Calculated properties

MgAg4Sn in No. 216; MACE-MPA-0 (machine-learned potential); bulk modulus B0 62 GPa
La3PS2 in No. 71; SevenNet-l3i5 (machine-learned potential) (remark: without LO-TO splitting); highest phonon wavenumber at q = 0 (without LO–TO splitting) 276 1/cm
Cs2GeF2Cl4 in No. 139, pressurized to 3 GPa; HISS; computed lowest direct bandgap 4.848 eV
cubic cadmium(II) fluoride, uniaxial [111] strain of -1.5%; GW (G₀W₀@HSE06); computed Eg 6.47 eV [measured: unstrained CdF2 (Fm-3m): band gap = 8.0 eV (approximate)]